* ScInAl2O6 (R32), R32 order with 100% unlike pairs: MACE-MPA-0 (machine-learned potential) heat of formation -2.84 eV per atom
* InSe (indium selenide) (P63/mmc): PBE+rVV10L heat of formation -0.42 eV per atom; vs lab value: InSe (phase not stated): formation enthalpy = -28.2 kcal/mol (298 K, combustion calorimetry)
* WIrO4 (tungsten iridium oxide) (Pmmm): DFT (PBEsol) (remark: doubtful: it includes the strain energy of another functional's geometry) heat of formation -1.36 eV per atom
* YAl3O6 (yttrium aluminum oxide) (Pm): DFT (PBE) heat of formation -3.02 eV per atom
* HfNb3S8 (I-42m): DFT (r2SCAN) (remark: doubtful: it includes the strain energy of another functional's geometry) heat of formation -0.95 eV per atom
* AgBS2 (R3m): DFT (PBE) heat of formation 0.04 eV per atom
* zincblende GaSb: revTPSS heat of formation -0.10 eV per atom; vs lab value: formation enthalpy = -41.7 kJ/mol (ZnS type, 298 K)
* TaLiS2 (P63/mmc): DFT (PBE) heat of formation -1.07 eV per atom
* YPt2Si2 (yttrium platinum silicide) (P4/nmm): DFT (PBE) (remark: doubtful: it includes the strain energy of another functional's geometry) heat of formation -1.06 eV per atom
* NiCuAl2 (P4/mmm): DFT (PBEsol) heat of formation -0.46 eV per atom
* HfNb7N8 (hafnium niobium nitride) (Cmmm): DFT (r2SCAN) heat of formation -1.27 eV per atom
* Cd2SeTe (P3m1): SevenNet-0 (machine-learned potential) heat of formation -0.54 eV per atom
* Ti2Nb3ZrN6 (titanium niobium zirconium nitride) (P3m1): DFT (PBE) (remark: doubtful: it includes the strain energy of another functional's geometry) heat of formation -1.54 eV per atom
* SbVSe4 (P-6m2): PBE+D3(BJ) heat of formation -0.26 eV per atom
* intermetallic MgAu6Zn (P4/mmm): DFT (PBEsol) heat of formation -0.27 eV per atom
* GeZr2TiO8 (Pmm2): AM05 (remark: doubtful: it includes the strain energy of another functional's geometry) heat of formation -2.69 eV per atom